Co (space group Fm-3m), C_i-H_i defect pair, supercell: 108 sites, separation: 4.31 Å, shared host neighbors: none, Co neighbors: 6 for C, 6 for H
functional: RPBE on rescaled r²SCAN geometries
remark: not checked against measurements
Eb (positive if bound): -0.005 eV

wurtzite GaN (space group P6₃mc), interstitial H atom neighboring O on the N site (Hᵢ–O_N), total magnetic moment 0 μB for q = +2 and 1 μB for q = +1, metastable configuration at q = +2
functional: HSE06
remark: one charge is never the lowest (negative U); the pair isn't bound at some charges
ΔQ (+2/+1): 3.88 amu^½ Å
ΔR_max between charge states +2 and +1: 0.40 Å

B grain-boundary diffusion in fcc Rh along the Σ5 (310)[001] symmetric tilt boundary
functional: r2SCAN
remark: this method missed its lab check
boron interstitial migration energy in the [001] direction: 1.12 eV
boron interstitial migration energy in the [1-30] direction: 0.96 eV

a-Ga-Zn-O (cation ratio Ga:Zn = 1:2), mean spectrum of 8 random O atoms, pristine, quenched model 3, 1 eV broadening, energies calibrated against the measured ZnO peak
functional: r²SCAN with a full core hole
remark: such values missed their lab check; a learned potential made the glass
X-ray absorption onset E_onset at the O K edge (0.25 Mb criterion): 532.50 eV
centroid energy of the O K-edge absorption spectrum between 528 and 548 eV: 538.69 eV
energy of the absorption maximum in the single-peaked O K-edge spectrum: 535.3 eV

reaction Co(Me-amd)2* → Co(CH3NC(CH3)NCH2)(Me-amd)* + H* on Co/Si-terminated CoSi(100) precovered with 20.5 Co per nm², 1.56 nm² cell, Me-amd: N,N'-dimethylacetamidinate
functional: harmonic transition-state theory on r²SCAN+rVV10//rev-vdW-DF2
remark: the same calculation in rev-vdW-DF2 missed its lab check on clean surfaces' barriers; the energy of spin polarization is rev-vdW-DF2's; the slab's lower magnetic state isn't used; may be too fast, as any rise to the separated fragments isn't counted; may be off by tenths of an eV, from the treatment of spin; may be bound too weakly, as this method favours another spin
log10 of the forward rate coefficient in s⁻¹ at 200 °C: 6.4
log10 of the forward rate coefficient in s⁻¹ at 300 °C: 7.4
log10 of the forward rate coefficient in s⁻¹ at 400 °C: 8.2

rutile (TiO₂), W on the Ti site (WTi), spin magnetic moments of 0 and 1 μB in charge states +2 and +1, respectively
functional: DD-r²SCAN
remark: depends on the cell's size; the host also self-traps holes; such barriers missed their lab check, and real ones can be far lower
classical barrier to hole trapping by the defect in charge state +1, from configuration-coordinate curves: 1.18 eV

bare (010)-oriented β-Ga₂O₃ surface, Si atom (in C4H12NSi; bonded to N and 2 C, and to O of the surface) of reacted SiMe2(NMe2)2 (split into C4H12NSi (on Ga and O) and C2H6N (on Ga)), adsorption density 0.73 nm⁻²
functional: PBEsol ΔSCF on r²SCAN+rVV10 geometries
remark: its lab check passed, but had no case like this; the surface is metastable, as it has a lower form; other products may be lower
EB(Si 2p3/2) (adsorbate-free surface E_vac = 0, calibrated to one experimental line): 107.56 eV

H/Ru(0001) (1 ML, fcc hollow), surface Ru atom (bonded to 2 H and 9 Ru, and to 2 C of the adsorbate; 0.2 Å above the adsorbate-free surface's top heavy atom) beside intact adsorbed C2H2, adsorption density 0.99 nm⁻²
functional: r²SCAN+rVV10
remark: at best metastable, as a reacted form is lower; a bond of the surface opens
length of the shortest ruthenium–hydrogen bond: 1.81 Å
max. Ru-H bond distance: 1.82 Å
d_min(Ru–Ru): 2.63 Å
max. Ru-Ru bond distance: 2.82 Å
distance from Ru to the nearest C atom of the adsorbate: 2.20 Å
largest Ru(surface)–C(adsorbate) bond distance: 2.27 Å

Si–N bond cleavage by H₃PO₄ together with H₃O⁺ in the silicon nitride cluster model Si(NHSiH₃)₂(NH₂)-NH₂ in aqueous solution, 3 extra explicit H2O, [preassociated etchant] = 1 M, associative mechanism
functional: ωB97M-V/SMD//B3LYP-D4
remark: this method missed its lab check
Gibbs free energy of the reactant complex relative to the separated reactants at 25 °C: -15.7 kJ/mol
ΔG‡(TS1) vs. separated reactants (Si–O formation, 25 °C): -14.4 kJ/mol
ΔGIM relative to the sum of the isolated reactants (adduct intermediate, T = 25 °C): -85.3 kJ/mol
free energy of the second transition state (Si–N bond breaking) relative to the isolated reactants at 25 °C: -60.6 kJ/mol
ΔGPC relative to isolated reactants (T = 25 °C): -111.6 kJ/mol

amorphous In-Ga oxide (In:Ga = 3:1), O atom (bonded to 4 In at 2.09 to 2.36 Å), defect-free, quenched sample 8
functional: r²SCAN with semicore states
remark: such values missed their lab check; a learned potential made the glass
¹⁷O C_Q: -2.29 MHz

ferroelectric o-phase (Pca21) HfO₂ (001) layer between two grounded N-terminated TiN (111) contacts, 8 cation planes thick, rock-salt TiN strained to fit the film, abrupt single-domain model, polarization counted from cubic fluorite, at the interface that the polarization points away from
functional: r²SCAN+rVV10
remark: not checked against measurements; an electrode reconstructed; the film reconstructed here
N_contacts/A for O(film)–Ti(electrode): 8.9 per nm²
shortest O(film)–Ti(electrode) distance: 1.82 Å
avg. contact length, film O to electrode Ti: 1.99 Å
N_contacts/A for Hf(film)–N(electrode): 1.3 per nm²
shortest Hf(film)–N(electrode) distance: 2.16 Å
avg. contact length, film Hf to electrode N: 2.16 Å

gaseous CrBr4, name: chromium tetrabromide
functional: G0W0@ωB97X-D3(BJ)//ωB97X-D3(BJ)
remark: not checked against measurements
vertical ionization energy from occupied level 1 (counted from the HOMO, degenerate levels as one): 10.2 eV
vertical ionization energy from occupied level 2 (counted from the HOMO, degenerate levels as one): 10.7 eV
vertical ionization energy from occupied level 3 (counted from the HOMO, degenerate levels as one): 11.9 eV
vertical ionization energy from occupied level 4 (counted from the HOMO, degenerate levels as one): 12.0 eV
vertical ionization energy from occupied level 5 (counted from the HOMO, degenerate levels as one): 12.0 eV
vertical ionization energy from occupied level 6 (counted from the HOMO, degenerate levels as one): 12.6 eV

non-polar orthorhombic (Pbcn) HfO2 with Sc on 6.25% of the cation sites and Mo on 3.12% of the cation sites, stress-free, one quasi-random Hf29Sc2MoO64 cell
functional: PBEsol
remark: not checked against measurements
ΔE relative to the polar Pca2_1 phase: 51.6 meV per formula unit

monoclinic HfO2 (space group P21/c), Ca on Hf's site next to N on O's site, charge -2, spin 1/2, on the O site with 4 Hf at a mean 2.20 Å, about C1 symmetry, nucleus: O with 4 Hf at 2.11 to 2.30 Å, 2.6 Å from the atom with the most spin
functional: DD-PBE0 on HSE06 geometries
isotropic ¹⁷O HFCC: -12.1 MHz
anisotropic ¹⁷O hyperfine coupling constant b (A∥ = a + 2b): -4.63 MHz
N↑ − N↓ in the atom's Voronoi cell: 0.026 electrons

a-In-Zn-O (cation ratio In:Zn = 1:5), Zn atom (bonded to 4 O; 3.77 Å from the defect) at interstitial H (charge -1; as H on metal; nearest metals Zn at 1.6 Å, Zn at 1.9 Å, Zn at 2.1 Å, Zn at 3.0 Å and Zn at 3.1 Å)
functional: r2SCAN
remark: not checked against measurements; a learned potential made the glass; usually not the lowest form at this charge; without the cell's charged background, about 0.2 eV higher per unit of positive charge; with the core hole its sign may differ
initial-state ΔBE(Zn 1s) vs. the Zn mean in the defect-free film: 0.00 eV
initial-state zinc 1s core-electron binding energy minus that of the same atom without the defect: 0.10 eV

Al(CH3CH(CH2)CH3)3Cl adsorbed on Al-terminated Ni2Al3(10-11)
functional: rev-vdW-DF2
net Bader charge of the adsorbate: -1.03 e
Δφ on adsorption at 1.93 nm² per adsorbate: 0.11 eV
highest harmonic vibrational frequency of the adsorbate: 3017 cm^-1